crystal & system & functional & Sn-O(ligand) coordination bond length [angstrom] & shortest bond distance between tin and an aqua ligand [angstrom] & Sn–H2O bond length (max) [angstrom] \\
\hline
aqueous [Sn(H3SiO4)2(H2O)2] & seesaw, singlet, ligand bound by 2 O, protonated at O ×6; ligand, in any protonation state: silicate & B3LYP-D4/C-PCM with no outer waters & 2.102 & 2.633 & 2.643 \\